Simulation summary

Task: estimate the r²SCAN+rVV10 result for the calcium lead magnesium chloride CaPbMgCl6 (space group P-31c, trigonal).
Answer: calculated minimum direct band gap with spin-orbit coupling 3.65 eV

Q: What does r²SCAN+rVV10 give for TlAg2SbCl6 (space group R-3, rhombohedral)?
A: The calculated minimum direct band gap with spin-orbit coupling is 2.59 eV.

Task: estimate the r2SCAN meta-GGA result for RbScSn2F8 (space group P-1).
Answer: calculated minimum direct band gap with spin-orbit coupling 3.75 eV

Q: What does r²SCAN+rVV10 give for the cesium potassium mercury chloride Cs3K3HgCl8 (space group R-3m, rhombohedral)?
A: The calculated minimum direct band gap with spin-orbit coupling is 3.25 eV.

Task: estimate the r²SCAN+rVV10 result for C13H8BrI2NO (space group P-1).
Answer: calculated minimum direct band gap with spin-orbit coupling 2.09 eV

Q: What does r²SCAN+rVV10 give for Ba4SbAsI2 (space group P2/m, monoclinic)?
A: The calculated minimum direct band gap with spin-orbit coupling is 1.05 eV.

Q: What does r2SCAN meta-GGA give for Tl2BiNpO6 (space group Fm-3m)?
A: The calculated minimum direct band gap with spin-orbit coupling is 0.44 eV.

Task: estimate the r2SCAN meta-GGA result for the yttrium scandium nickel antimonide YScNi2Sb2 (space group Pm, monoclinic).
Answer: calculated minimum direct band gap with spin-orbit coupling 0.32 eV

Q: What does r2SCAN meta-GGA give for ordered MgTe0.5Se0.5 (space group P4/mmm, tetragonal)?
A: The calculated minimum direct band gap with spin-orbit coupling is 1.33 eV.

When PbSnS3 (Pnma) is measured, the band gap is 1.05 eV (orthorhombic).
Task: estimate the r²SCAN+rVV10 result for suredaite (PbSnS3).
Answer: calculated minimum direct band gap with spin-orbit coupling 1.20 eV

Task: estimate the r²SCAN+rVV10 result for the rubidium mercury palladium bromide Rb2HgPdBr6 (space group I4/mmm, tetragonal).
Answer: calculated minimum direct band gap with spin-orbit coupling 0.92 eV

Q: What does r²SCAN+rVV10 give for C2H6NI2 (space group P-1)?
A: The calculated minimum direct band gap with spin-orbit coupling is 1.87 eV.

Q: What does r2SCAN meta-GGA give for Ba2BiAlO6 (space group Fm-3m)?
A: The calculated minimum direct band gap with spin-orbit coupling is 0.31 eV.

Q: What does r²SCAN+rVV10 give for RbTlSiTe2S (space group C2/m, monoclinic)?
A: The calculated minimum direct band gap with spin-orbit coupling is 1.79 eV.

Q: What does r2SCAN meta-GGA give for the potassium thallium chromium oxide KTlCr2O8 (space group P-3, trigonal)?
A: The calculated minimum direct band gap with spin-orbit coupling is 2.57 eV.

Task: estimate the r2SCAN meta-GGA result for Y6PoO12 (space group R-3, rhombohedral).
Answer: calculated minimum direct band gap with spin-orbit coupling 2.01 eV